DFT results

HfGeS$_2$ (R$\bar{3}$m, no. 166) / SOGGA / lowest zone-centre optic mode frequency (negative when imaginary) 36.36 cm-1